Calculated properties

LDA gives BaBi₂Te₄ [R3̄m, #166] a calculated band gap of 0.46 eV.
vdW-DF-cx predicts that scheelite-type lanthanum arsenate has a calculated smallest direct gap of 3.701 eV.
rigid-ion Morse (force field) gives SrMg₂Ti₂O₇ [Imm2, #44] (-3% uniaxial strain along [100]) (remark: doubtful) an energy relative to the unstrained cell of 2.922 meV/atom and a uniaxial stress, positive in tension of -2.712 GPa.
LDA gives MgSiO3 [C2/m] a hole mass (harmonic mean over directions) of 2.522 m_e.